Computed values

Calculations on an isolated sheet of ordered WTe0.5Se1.5 with HSE06@PBE (remark: doubtful) yield an E_vac − E_CBM of 3.3 eV.
With hybrid DFT (HSE06), we obtain for an isolated sheet of ZrSSe (+2% biaxial strain in its plane) (remark: doubtful) an E_vac − E_CBM of 4.8 eV.
Calculations on an isolated sheet of ordered HfSe1.5Te0.5 (+2.4% biaxial strain in its plane) with PBE+SOC yield an E_vac − E_CBM of 4.8 eV.
Calculations on an isolated sheet of CrWO6 (on the lattice of WMoO6) with DFT (PBEsol) (remark: doubtful) yield an E_vac − E_CBM of 7.0 eV.
Calculations on a sheet of GeS with hybrid DFT (HSE06) yield an E_vac − E_CBM of 3.0 eV.
Calculations on an isolated sheet of W3MoS2Se6 (+1% biaxial strain in its plane) with HSE06@PBE (remark: doubtful) yield an E_vac − E_CBM of 3.6 eV.
Calculations on a sheet of BiInTe3 with RPBE+D3 (remark: doubtful) yield an E_vac − E_CBM of 4.6 eV.
With DFT-LDA, we obtain for an isolated sheet of Pt2SnSe3S3 (remark: doubtful) an E_vac − E_CBM of 5.5 eV.
Calculations on an isolated sheet of GeBi2S4 with SCAN (remark: doubtful) yield an E_vac − E_CBM of 6.2 eV.
With PBE+D4, we obtain for an isolated sheet of In4TeSSe2 (remark: doubtful) an E_vac − E_CBM of 4.4 eV.
Calculations on a sheet of ZnWO4 (-1% biaxial strain in its plane) with DFT (PBEsol) yield an E_vac − E_CBM of 4.1 eV.
Calculations on an isolated sheet of CdPSe3 (+4% biaxial strain in its plane) with DFT (PBEsol) yield an E_vac − E_CBM of 4.8 eV.